Task: estimate the HSE06 result for the (0001) A-type scandia surface (11.1 Å thick film).
Answer: electron affinity 2.40 eV

When SiO2 (phase not stated) is measured, the electron affinity is 0.9 eV.
Q: What does SCAN give for the (110) surface of SiO2 [C2221] (4.4 Å film)?
A: The electron affinity is 2.44 eV.

Task: estimate the r2SCAN result for the (100) Ge3SiSn2 surface [Imm2] (slab thickness 6.3 Å, H-passivated).
Answer: electron affinity 3.69 eV

Q: What does HSE06 give for the (001) HfNb2O6 surface [P4_2/mnm] (17.9 Å thick film) (remark: doubtful: the cells may differ in a second way, such as a distortion that only some of them made, so their differences needn't come from the stated change)?
A: The electron affinity is 3.23 eV.

Q: What does LDA give for the (0001) β-tin nitride surface (5.2 Å thick film)?
A: The electron affinity is 5.93 eV.

Task: estimate the PBE+D3 result for the (100) As3B2Ga surface [Imm2] (3.6 Å thick film).
Answer: electron affinity 3.89 eV

Task: estimate the PBE+D3(BJ) result for a 2D sheet of InSbTe3 [R3m] (thickness 1 layer) (remark: doubtful).
Answer: electron affinity 4.90 eV

Task: estimate the PBEsol result for a (110) slab of Cs2NiF6 (cesium hexafluoronickelate(IV)) [Fm-3m] (6.2 Å thick film).
Answer: electron affinity 5.63 eV